CH2NC* on Cu(111)
functional: rev-vdW-DF2
remark: this method missed its lab check
energy of formation from CH4(g), NH3(g) and H2(g): 4.19 eV

SiH3SiH2SiH2 adsorbed on the Si-terminated (111) face of C54-type TiSi2 after preadsorption of 10.3 Cl atoms per nm², periodic surface cell of 1.36 square nanometres
functional: rev-vdW-DF2
remark: this method missed its lab check on clean surfaces; the surface itself rearranges; the layer rearranges into a lower form than its reference; the layer has a lower arrangement that the search missed; may include a further rebuilding of the surface
formation energy (reference species: SiH4(g), H2(g)): 0.28 eV
change in E_ads with respect to the pristine surface (positive = less strongly bound): 1.07 eV

interstitial fluorine in amorphous InGaZnO4, fluoride site at q = -1, bond lengths F–Ga 1.93 Å and F–In 2.13 Å, EF at the CBM, referenced to ½F2
functional: HSE06 (relaxed in HSE06)
remark: a learned potential made the glass; not checked against measurements; one site in one model
formation energy in charge state -1: -3.49 eV

SiCl on the Si-terminated (110) surface of Mo5Si3
functional: rev-vdW-DF2
remark: this method missed its lab check
energy of formation from SiH4(g), HCl(g) and H2(g): -1.48 eV

Mo2N(001) slab (β phase, Mo/N termination) with MoN(CO)2 adsorbed
functional: rev-vdW-DF2
remark: this method missed its lab check; some starts fell apart, so it may be short-lived
formation energy relative to Mo(s), CH4(g), H2O(g), NH3(g) and H2(g): 2.61 eV

near-interface oxygen vacancy in a-HfO2/a-In3GaZn2O8, 2.8 Å from interface 2 in a-In3GaZn2O8, coordinated by 3 In and 1 Zn, EF at the a-In3GaZn2O8 VBM, chemical potential referenced to O2 molecules
functional: HSE
remark: one site in one model; not checked against measurements
defect formation energy in charge state +1: 1.80 eV
defect formation energy in charge state 0: 3.91 eV

CNH/t-WSi2(112) (Si-terminated)
functional: r2SCAN+rVV10//rev-vdW-DF2
remark: the same calculation in rev-vdW-DF2 missed its lab check; the surface itself rearranges
energy of formation from CH4(g), NH3(g) and H2(g): 2.08 eV

COOH adsorbed on Rh(111) with a precoverage of 9.9 CO nm⁻², periodic surface cell of 1.01 square nanometres
functional: rev-vdW-DF2
remark: this method missed its lab check on clean surfaces
energy of formation from H2O(g), CH4(g) and H2(g): 1.78 eV
change in E_ads with respect to the pristine surface (positive = less strongly bound): 0.62 eV